Ag2CuTaTe4 in P-42m, No. 111
functional: r²SCAN+rVV10
incompressibility: 27 GPa

Mg2MnF6 in P4_2/mnm, No. 136
functional: r²SCAN+U
atomic volume: 12 Å³ per atom

BaV8O16 in P-1
functional: r²SCAN+U
remark: the magnetic order is undecided
magnetic moment per atom: 0.4 μB/atom

beta-K3AlF6
functional: r²SCAN
calculated density: 2.84 g cm⁻³
ΔE vs. competing phases: -28 meV per atom
cohesive energy (E_coh): 4.58 eV/atom

B2 ScRu in Pm-3m
functional: derived from the RPA on the volume (on r²SCAN's orbitals)
ρ_RPA: 7.40 g cm⁻³
lab value: density 7.4 g/cm³ (B2)

KMgCl3 in Pnma
functional: HSE06
calculated lowest direct bandgap: 6.13 eV

CrMnSi2 in P21
functional: r²SCAN
formation energy: -0.3 eV/atom

Ti2V3C4(010) surface in C2/m, No. 12
functional: r²SCAN
surface energy σ: 1.9 J/m²

ZnRh2O4 in Fd-3m
functional: a fit to the RPA's screening (on r²SCAN's bands)
range-separation parameter μ: 1.45 Å⁻¹

rhombohedral LaWN3(02-21) surface
functional: r²SCAN
surface energy σ: 1.5 J/m²

SrRu2B2 in Fddd, No. 70
functional: r²SCAN
formation energy: -0.4 eV/atom

ThNi2In2 in P4/nmm
functional: r²SCAN
magnetic moment per atom: 0.0 μB/atom